First-principles data

## beta-ZrSi in Cmcm, (010) surface, 9.9 Å film
GGA-PBE results
remark: doubtful: it includes the strain energy of another functional's geometry
surface energy σ: 2.06 J m-2